beta-Si3N4, oxygen in an interstitial position next to carbon replacing silicon (O_i–C_Si), charge -2; r2SCAN (remark: such values missed their lab check); initial-state N 1s binding-energy shift from the perfect crystal (one atom 2.8 Å from the defect's centre) -1.20 eV; initial-state Si 2p binding-energy shift from the perfect crystal (one atom 2.9 Å from the defect's centre) -1.85 eV; initial-state Si 2p binding-energy shift from the perfect crystal (one atom 3.0 Å from the defect's centre) -0.49 eV; initial-state N 1s binding-energy shift from the perfect crystal (one atom 3.1 Å from the defect's centre) -3.39 eV; initial-state Si 2p binding-energy shift from the perfect crystal (one atom 3.2 Å from the defect's centre) -1.83 eV; initial-state N 1s binding-energy shift from the perfect crystal (one atom 3.3 Å from the defect's centre) -0.78 eV